Calculated properties

At the DFT (PBEsol) level, MgGeN2 (magnesium germanium nitride) (R-3m) (uniaxial strain ε = -0.5% along [11-20]) (remark: doubtful) shows a lattice thermal conductivity (κxx + κyy + κzz)/3 at 300 K of 18.83 W/m-K and a lattice thermal conductivity parallel to c (300 K) of 15.40 W/m-K.
According to r2SCAN meta-GGA, GaAl2N3 (Immm) (at 6 GPa) (remark: doubtful: two programs disagree under PBEsol) has a lattice thermal conductivity (κxx + κyy + κzz)/3 at 300 K of 33.91 W/m-K and an average lattice thermal conductivity of the isotopically pure crystal at 300 K of 34.23 W/m-K.